defect complex of an oxygen vacancy and an added hydrogen atom near the a-Al2O3/a-In3GaZn2O8 heterointerface, 5.2 Å into the amorphous Al2O3 from interface 1
functional: HISS
remark: one site in one model; shallow levels aren't counted; the passivant doesn't stay bonded at the defect; includes a wider rearrangement of the stack
stable charge across the gap of amorphous In3GaZn2O8: 3 e

protolytic elimination of HCl from CoCl2 + N2H4 to form Co(NH2NH)Cl in the gas phase
functional: collision-limit rate theory on ωB97M-V//ωB97X-D3(BJ)
remark: this method missed its lab check on rates; no saddle was found, and the real rate may be far lower; the pair may be trapped as a complex
log10 of an upper bound on the rate constant in cm³ molecule⁻¹ s⁻¹ (100 °C, high-pressure limit): -18.3
log10 of an upper bound on the rate constant in cm³ molecule⁻¹ s⁻¹ (200 °C, high-pressure limit): -16.3
log10 of an upper bound on the rate constant in cm³ molecule⁻¹ s⁻¹ (300 °C, high-pressure limit): -14.9
log10 of an upper bound on the rate constant in cm³ molecule⁻¹ s⁻¹ (400 °C, high-pressure limit): -13.9

gas-phase reaction Ti(vinyl)4 → TiH(vinyl)3 + C2H2
functional: ωB97M-V//PBE0-D3(BJ)
remark: not checked against measurements
reaction enthalpy at 298 K: 162.9 kJ/mol
Gibbs energy of reaction at 298 K and 1 bar: 136 kJ/mol
Gibbs energy of reaction at 500 K and 1 bar: 114 kJ/mol
Gibbs energy of reaction at 700 K and 1 bar: 91 kJ/mol

wz-GaN with a cation-site Sc concentration of 50%, (0001) film at -2% biaxial strain, one quasi-random Ga24Sc24N48 cell
functional: r2SCAN+rVV10
density: 4.734 g/cm³
effective polar phonon frequency (perpendicular to c): 550 cm-1
effective polar phonon frequency (along c): 469 cm-1

zinc-blende GeSi [F-43m], interstitial Zn
functional: HSE06
distance from the Zn atom to its nearest neighbour, Si (charge +2): 2.50 Å
distance from the Zn atom to its nearest neighbour, Si (charge +1): 2.48 Å

Si [#227], 1/6[11-2](111) slip, in the glide set, under 3% tensile strain along the plane's normal, counting the work against that constant stress
functional: PBEsol on r2SCAN geometries
remark: not checked against measurements
unstable stacking fault energy (relaxed only along the normal): 1594 mJ/m²
fault energy after the whole slip (relaxed only along the normal): 18.3 mJ/m²

amorphous SiO2 with 4.1 OH per nm², reaction Ru(tmm)(CO)3 → Ru(tmm)(CO)2* + CO (Ru(tmm)(CO)3 = tricarbonyl(trimethylenemethane)ruthenium) at a full inhibitor layer of 1,3-dimethylimidazol-2-ylidene (bound by IMe + H* → C5H9N2*; 0.7 per nm²), 1.45 nm² cell
functional: HSE06-D3(BJ)//r2SCAN+rVV10
remark: not checked against measurements; one patch of a glass that a learned potential made; the slab has a lower form
reaction energy (from the separated reactants to the adsorbed products): 0.25 eV
reaction energy (from the separated reactants to the separated products): 0.48 eV

oxygen-vacancy–chlorine complex near the amorphous SiO2/amorphous InGaZnO4 interface (model no. 2), 1.3 Å into the amorphous InGaZnO4 from interface 2
functional: HISS
remark: one site in one model; shallow levels aren't counted
stable charge across the gap of amorphous InGaZnO4: 1 e

gas-phase reaction BiCl3 + H2O → BiCl2(OH) + HCl
functional: ωB97M(2)//PBE0-D3(BJ)
remark: not checked against measurements
reaction enthalpy at 298 K: 51.5 kJ/mol

am-InGaZnO4, O atom (of a hydroxyl; neighbours Zn at 2.02 Å (which has 5 O), Zn at 2.06 Å (5 O), In at 2.22 Å (6 O); H at 0.973 Å; 0.97 Å from the defect) at interstitial H (charge -1; as a hydroxyl; nearest metals Zn at 2.4 Å, Zn at 2.5 Å, Ga at 2.5 Å, Ga at 2.5 Å and In at 2.8 Å)
functional: r2SCAN
remark: such values missed their lab check; a learned potential made the glass; metals trap two of the electrons, and in HSE06 such forms are almost never as stable as charge +1
quadrupole coupling C_Q of ¹⁷O: -5.44 MHz
field-gradient asymmetry η: 0.44

CdZr2 [#139], r2SCAN structure
functional: HSE06
mean Fermi velocity: 5.52 ×10⁵ m/s

LiSnS2 [R-3m], r2SCAN structure
functional: HSE06 + Boltzmann transport with a constant relaxation time
remark: the same calculation in r2SCAN missed its lab check on Hall coefficients for a constant mean free path; the lattice has imaginary phonons at 295 K in one or more functionals; the mean Hall coefficient's sign depends on the scattering that is assumed
ordinary weak-field Hall coefficient at 295 K (negative if electron-like) (field along a): 1.09 ×10⁻¹⁰ m³/C
ordinary weak-field Hall coefficient at 295 K (negative if electron-like) (field along c): -3.51 ×10⁻¹⁰ m³/C
ordinary weak-field Hall coefficient at 295 K (negative if electron-like) (averaged over directions): -0.440 ×10⁻¹⁰ m³/C

CaF2 [Fm-3m], interstitial Ti
functional: r2SCAN
remark: the guest may have taken a host atom's site
distance from the Ti atom to its nearest neighbour, F (charge +4): 1.90 Å
distance from the Ti atom to its nearest neighbour, F (charge +3): 1.96 Å

Ir [#225], (111) coherent twin boundary, under 3% compressive strain along the plane's normal, counting the work against that constant stress
functional: LDA on r2SCAN geometries
remark: not checked against measurements
fault energy: 186 mJ/m²

gas-phase reaction Ru(C2H5)Cp(CO)2 + SiH(NH2)3 → RuHCp(CO)2 + Si(NH2)3(CH2CH3), second reactant: a molecular model of a hydride on nitride; surface modeled: silicon nitride
functional: PW6B95-D3(BJ)//ωB97X-D3(BJ)
remark: not checked against measurements; part of the path wasn't followed, so the barrier may be higher
activation enthalpy at 298 K (from separated reactants, singlet path): 167.1 kJ/mol

the gas-phase reaction Al(EtCp)I2 → AlI2 + EtCp
functional: CCSD(T)//PBE0-D3(BJ)
remark: not checked against measurements
reaction enthalpy at 298 K: 323.6 kJ/mol